Computed values

[PET-OMat-S (machine-learned potential)] WSnTe8 (P422, #89): arithmetic mean of the Voigt and Reuss shear moduli = 7.87 GPa, VRH-averaged elastic modulus E = 20.36 GPa, elastic stiffness constant C11 = 46.50 GPa, elastic stiffness constant C12 = 11.92 GPa, elastic stiffness constant C13 = 1.33 GPa, elastic stiffness constant C33 = 31.36 GPa
[SevenNet-l3i5 (machine-learned potential)] NiCuIrRu (P4mm, #99): arithmetic mean of the Voigt and Reuss shear moduli = 81.71 GPa, VRH-averaged elastic modulus E = 220.3 GPa, elastic stiffness constant C11 = 403.3 GPa, elastic stiffness constant C12 = 181.7 GPa, elastic stiffness constant C13 = 210.9 GPa, elastic stiffness constant C33 = 241.3 GPa
[PET-OMat-S (machine-learned potential)] CdCo3O4 (P-4m2) (remark: not the ground state): arithmetic mean of the Voigt and Reuss shear moduli = 25.99 GPa, VRH-averaged elastic modulus E = 72.56 GPa, elastic stiffness constant C11 = 174.6 GPa, elastic stiffness constant C12 = 77.12 GPa, elastic stiffness constant C13 = 107.9 GPa, elastic stiffness constant C33 = 120.8 GPa
[MACE-MPA-0 (machine-learned potential)] Ru2Hf4BN (P-3m1, #164): arithmetic mean of the Voigt and Reuss shear moduli = 53.90 GPa, VRH-averaged elastic modulus E = 143.9 GPa, elastic stiffness constant C11 = 199.9 GPa, elastic stiffness constant C12 = 103.3 GPa, elastic stiffness constant C13 = 104.6 GPa, elastic stiffness constant C33 = 299.8 GPa
[RPBE] zinc-blende cadmium(II) selenide: arithmetic mean of the Voigt and Reuss shear moduli = 15.51 GPa, VRH-averaged elastic modulus E = 41.98 GPa, elastic stiffness constant C44 = 22.54 GPa; vs measured: CdSe (F-43m): Young's modulus 53 GPa (film, on GaSb (211)B substrate, nanoindentation); CdSe (P63mc): shear modulus 15.3 GPa
[PET-OMat-S (machine-learned potential)] Nb6CP5 (P2/m, #10): arithmetic mean of the Voigt and Reuss shear moduli = 68.28 GPa, VRH-averaged elastic modulus E = 180.5 GPa
[DFT-r2SCAN] wurtzite gallium(III) arsenide: arithmetic mean of the Voigt and Reuss shear moduli = 46.63 GPa, VRH-averaged elastic modulus E = 115.0 GPa, relative energy vs. the sphalerite-type polymorph = 12.26 meV/atom, Poisson's ratio from the Hill-averaged bulk and shear moduli = 0.233, estimated Vickers hardness (empirical correlation) = 7.042 GPa; vs measured: GaAs (F-43m): shear modulus 46.6 GPa, Poisson's ratio 0.25, microindentation hardness 720 kgf/mm²; GaAs (zincblende, F-43m): Young's modulus 120.4 GPa (isotropic polycrystal average)
[PET-OMAD-S (machine-learned potential)] Ge7Si (P3m1, #156): arithmetic mean of the Voigt and Reuss shear moduli = 41.97 GPa, VRH-averaged elastic modulus E = 104.4 GPa, elastic stiffness constant C11 = 128.0 GPa, elastic stiffness constant C12 = 43.69 GPa, elastic stiffness constant C13 = 32.46 GPa, elastic stiffness constant C33 = 139.2 GPa
[DFT-PBEsol] SnZrSr2O6 (P4/mmm, #123): arithmetic mean of the Voigt and Reuss shear moduli = 93.17 GPa, VRH-averaged elastic modulus E = 234.5 GPa, elastic stiffness constant C11 = 283.4 GPa, elastic stiffness constant C12 = 126.2 GPa, elastic stiffness constant C13 = 79.70 GPa
[DFT-PBE] zinc telluride: arithmetic mean of the Voigt and Reuss shear moduli = 22.16 GPa, VRH-averaged elastic modulus E = 56.84 GPa, elastic stiffness constant C11 = 63.19 GPa, elastic stiffness constant C12 = 33.78 GPa, elastic stiffness constant C44 = 29.17 GPa; vs measured: shear modulus 23.5 GPa, Young's modulus 61.1 GPa, C11 72.2 GPa (cubic), C12 40.7 GPa (300 K), C44 31.2 GPa (300 K)
[PET-OMat-S (machine-learned potential)] Al3AsSb2 (Cc): arithmetic mean of the Voigt and Reuss shear moduli = 31.71 GPa, VRH-averaged elastic modulus E = 79.43 GPa, maximum zone-centre vibrational frequency of the computational cell = 327.3 1/cm, energy relative to the ordered Imm2 structure = -2.272 meV/atom, Poisson's ratio from the Hill-averaged bulk and shear moduli = 0.253, estimated Vickers hardness (empirical correlation) = 4.788 GPa
[SevenNet-l3i5+D3(BJ) (machine-learned potential)] PbGeSi2O8 (C2, #5): arithmetic mean of the Voigt and Reuss shear moduli = 18.49 GPa, VRH-averaged elastic modulus E = 42.57 GPa, Poisson's ratio from the Hill-averaged bulk and shear moduli = 0.151, longitudinal acoustic velocity (polycrystalline average) = 3.229 km/s, shear sound speed (polycrystalline) = 2.070 km/s, θ_D from the mean sound velocity = 275.2 K
[PET-OMat-S (machine-learned potential)] CuAgNi (P3m1, #156): arithmetic mean of the Voigt and Reuss shear moduli = 48.94 GPa, VRH-averaged elastic modulus E = 131.0 GPa, elastic stiffness constant C11 = 221.5 GPa, elastic stiffness constant C12 = 104.4 GPa, elastic stiffness constant C13 = 84.99 GPa, elastic stiffness constant C33 = 225.7 GPa
[DFT-PBE] rock-salt BaTe (Fm-3m): arithmetic mean of the Voigt and Reuss shear moduli = 16.61 GPa, VRH-averaged elastic modulus E = 41.69 GPa, elastic stiffness constant C11 = 66.84 GPa, elastic stiffness constant C12 = 9.16 GPa, elastic stiffness constant C44 = 11.28 GPa
[DFT-r2SCAN] anatase-type ZrO2 (I41/amd): arithmetic mean of the Voigt and Reuss shear moduli = 38.30 GPa, VRH-averaged elastic modulus E = 107.5 GPa, total energy with respect to the P21/c structure = 48.06 meV/atom, Poisson's ratio from the Hill-averaged bulk and shear moduli = 0.404, longitudinal acoustic velocity (polycrystalline average) = 7.061 km/s; vs measured: ZrO2 (monoclinic, P21/c): shear modulus 96 GPa (polycrystal, 298 K); ZrO2 (phase not stated): Young's modulus 200 GPa (ceramic, in tension), Poisson's ratio 0.31 (298 K), longitudinal speed of sound 7020 m/s (ceramic, sample density 5.70 g/cm3)
[PET-OMAD-S (machine-learned potential)] Zr2CSi (Pmc21): arithmetic mean of the Voigt and Reuss shear moduli = 107.4 GPa, VRH-averaged elastic modulus E = 267.3 GPa, Poisson's ratio from the Hill-averaged bulk and shear moduli = 0.245, longitudinal acoustic velocity (polycrystalline average) = 7.015 km/s, shear sound speed (polycrystalline) = 4.079 km/s, θ_D from the mean sound velocity = 554.9 K
[SevenNet-l3i5+D3(BJ) (machine-learned potential)] Ga4TeSe2S (P3m1, #156): arithmetic mean of the Voigt and Reuss shear moduli = 11.00 GPa, VRH-averaged elastic modulus E = 28.60 GPa, elastic stiffness constant C11 = 61.32 GPa, elastic stiffness constant C12 = 25.44 GPa, elastic stiffness constant C13 = 8.49 GPa, elastic stiffness constant C33 = 28.88 GPa
[PET-OMat-S+D3(BJ) (machine-learned potential)] Ga4TeSe3 (P3m1): arithmetic mean of the Voigt and Reuss shear moduli = 17.62 GPa, VRH-averaged elastic modulus E = 44.22 GPa, elastic stiffness constant C11 = 84.42 GPa, elastic stiffness constant C12 = 24.05 GPa, elastic stiffness constant C13 = 10.40 GPa, elastic stiffness constant C33 = 37.83 GPa
[DFT-PBE] ZnHgSTe (R3m) (remark: doubtful): arithmetic mean of the Voigt and Reuss shear moduli = 18.16 GPa, VRH-averaged elastic modulus E = 48.14 GPa, elastic stiffness constant C11 = 74.29 GPa, elastic stiffness constant C12 = 33.26 GPa, elastic stiffness constant C13 = 28.16 GPa, elastic stiffness constant C33 = 86.02 GPa
[MACE-MPA-0 (machine-learned potential)] Sc4VN5 (R-3m): arithmetic mean of the Voigt and Reuss shear moduli = 150.7 GPa, VRH-averaged elastic modulus E = 365.9 GPa, elastic stiffness constant C11 = 420.0 GPa, elastic stiffness constant C12 = 113.6 GPa, elastic stiffness constant C13 = 103.6 GPa, elastic stiffness constant C33 = 435.8 GPa
[AM05] antifluorite dimagnesium plumbide: arithmetic mean of the Voigt and Reuss shear moduli = 24.38 GPa, VRH-averaged elastic modulus E = 61.10 GPa, elastic stiffness constant C11 = 68.80 GPa, elastic stiffness constant C12 = 27.45 GPa, elastic stiffness constant C44 = 27.22 GPa, Poisson's ratio from the Hill-averaged bulk and shear moduli = 0.253; vs measured: shear modulus 28.4 GPa (Voigt average from measured stiffnesses), Young's modulus 68.2 GPa, C11 71.7 GPa, C12 22.1 GPa, C44 30.9 GPa, Poisson's ratio 0.21
[EAM (force field)] CoPtNi (P3m1): arithmetic mean of the Voigt and Reuss shear moduli = 57.77 GPa, VRH-averaged elastic modulus E = 157.1 GPa, elastic stiffness constant C11 = 288.2 GPa, elastic stiffness constant C12 = 155.9 GPa, elastic stiffness constant C13 = 129.4 GPa, elastic stiffness constant C33 = 280.6 GPa
[SevenNet-l3i5 (machine-learned potential)] Sc3GaO6 (R-3, #148): arithmetic mean of the Voigt and Reuss shear moduli = 70.57 GPa, VRH-averaged elastic modulus E = 181.6 GPa, elastic stiffness constant C11 = 285.3 GPa, elastic stiffness constant C12 = 130.8 GPa, elastic stiffness constant C13 = 71.64 GPa, elastic stiffness constant C33 = 198.3 GPa
[DFT-r2SCAN] cubic BaTiO3 (Pm-3m), at 4 GPa, started as I4/mcm: arithmetic mean of the Voigt and Reuss shear moduli = 126.6 GPa, VRH-averaged elastic modulus E = 313.2 GPa, elastic stiffness constant C11 = 346.8 GPa, elastic stiffness constant C12 = 124.4 GPa, elastic stiffness constant C44 = 138.0 GPa, relative enthalpy ΔH vs. the Pm-3m polymorph = -0.15 meV/atom; vs measured: BaTiO3 (P4mm) at ambient pressure: shear modulus 38 GPa (ceramic, 298 K, about 99% dense, ultrasonic); BaTiO3 (cubic, Pm-3m) at ambient pressure: Young's modulus 120 GPa (ceramic, above Tc), C11 214 GPa, C12 140 GPa, C44 108 GPa (single crystal, paraelectric phase)